First-principles data

BaAuNiF6 in C2, No. 5 by hybrid DFT (HSE06) → lattice parameter along the a axis 5.960 Å, c lattice constant 5.476 Å, mass density 5.431 g cm⁻³, nearest-neighbor distance averaged over all atoms 2.087 Å, mean Ni–neighbor distance (6 nearest neighbors) 2.031 Å
ScCuSnS3 in Cmc2_1, No. 36 by hybrid DFT (HSE06) → lattice parameter along the a axis 3.813 Å, unit-cell edge length b 13.04 Å, c lattice constant 9.890 Å, mass density 4.367 g cm⁻³, nearest-neighbor distance averaged over all atoms 2.407 Å, shortest nearest-neighbor distance 2.286 Å
LaSc2Zn in P4/mmm, No. 123, Zr-on-Sc substitution (ZrSc), 1-in-16 replacement by DFT (r2SCAN) → lattice parameter along the a axis 3.376 Å, c lattice constant 8.642 Å, average of the 13 shortest interatomic distances from the doping site 3.258 Å, atomic volume change ΔΩ/Ω_0 -0.432 %
AuAgIn in I4mm, No. 107 by DFT (r2SCAN) → lattice parameter along the a axis 3.630 Å, c lattice constant 8.743 Å, mass density 12.10 g cm⁻³, nearest-neighbor distance averaged over all atoms 2.894 Å, shortest nearest-neighbor distance 2.885 Å